| Crystal | Case | Theory | Remark | Bader atomic charge of the Si atom taking part in the reaction, at the transition state [e] |
|---|---|---|---|---|
| amorphous SiO2 with 4.1 OH per nm² | reaction O-H* + SiH3(NSi2H6) → O-SiH2(NSi2H6)* + H2, 1.45 nm² cell | r2SCAN+rVV10 | one patch of a glass that a learned potential made; the slab has a lower form | 3.00 |